First-principles data

added boron atom in amorphous WSi2, in one cell, at the most stable site, with nearby atoms Si 2.20, W 2.23, Si 2.37, Si 2.37, W 2.39, W 2.41, W 2.45 Å away; DFT-r2SCAN (remark: a most stable site has a host atom moved to another place, and a lower one may have been missed; a learned potential made the glass); lowest of the three normal-mode frequencies of boron in a rigid host: 245 cm-1; middle of the three B normal-mode frequencies in a rigid host: 384 cm-1; ω_max of the three B vibrational modes in the frozen-host approximation: 611 cm-1